Simulation summary

formula & symmetry & case & method & electron affinity (EA) [eV] \\
\hline
In3As2Sb (11-20) surface & P3m1 & 8.8 Å film & DFT-PBEsol & 4.0 \\
titanium disulphide (TiS2) & P-3m1 & two-dimensional structure, 1 layer & r2SCAN+rVV10 & 5.8 \\